First-principles data

MGGAC gives Cs₂NaUCl₆ in Fm3̄m (remark: doubtful: the run may have ended in a false, metastable or unconverged electronic or spin state) a largest spin moment on one atom of 2.866 μB. r2SCAN gives a (001)-oriented surface of MoSi2-type OsAl₂ (8.3 Å thick film) a work function of 3.02 eV. Measurements on LaCuO3 (R-3c) find a = 5.499, c = 13.217 Å (trigonal). r2SCAN predicts that rhombohedral perovskite LaCuO₃ has a lattice constant a of 5.489 Å and a lattice constant c of 13.17 Å. r²SCAN+D3(BJ)-ATM gives Se incorporated on the Cl sublattice (SeCl) in KO₂Cl in Cmcm (1 out of 8) (remark: doubtful) a computed widest gap near the Fermi level of 1.389 eV. PBEsol+SOC gives N incorporated on the O sublattice (NO) (site 2 of 9) in US₂O₉ in P1̄ (with 2.78% nitrogen) a computed widest gap near the Fermi level of 0.920 eV and a computed gap between filled and empty levels of 0.766 eV. PBEsol+DMFT gives Mn₃Fe₆SiGe₂ in Immm a largest lasting moment of a d shell in the paramagnet of 2.770 μB and a largest instantaneous moment of a d shell of 3.090 μB. PBEsol predicts that the (10-10) surface of Nb2CrFe3 in P63/mmc (8.3 Å film) has a work function of 4.28 eV. r2SCAN gives a neutral Be interstitial in Sr2BeP2 in Cmc21 (30-atom cell) a largest shift of a host atom of 1.416 Å. PBEsol gives Ca₄GeTe₃Se₂ in P1 (remark: doubtful) a mean electron mass of 0.41 m_e. HSE06 predicts that a (110)-oriented surface of LaY₄Ag in P4/mmm (10.1 Å thick film) has a density of states within about 0.2 eV of the Fermi level of 1.018 states/eV per atom. PBEsol predicts that a (001)-oriented surface of Ti₂NbAl₉ in Immm (11.5 Å thick film) has a work function of 4.45 eV. PBEsol predicts that a (100)-oriented surface of titanium monosilicide in Cmmm (12.6 Å thick film) has a work function of 3.90 eV.